Simulation summary

Ba3Al2MoO9 in P-3m1, at 4 GPa by HSE06 -> volume per atom 12.0 Å³/atom